Calculated properties

wurtzite AlN alloyed with Ga and Lu at 4.17% and 4.17% of the cation sites, respectively, stress-free, one quasi-random Al44Ga2Lu2N48 cell by HSE06 on r2SCAN+rVV10 geometries (remark: this method missed its lab check) -> calculated band gap (counting any defect levels) 5.32 eV